crystal  space group  functional  bulk modulus B0 [GPa]
Pd₇Te₂Y  I4/mmm  DFT (r2SCAN)  122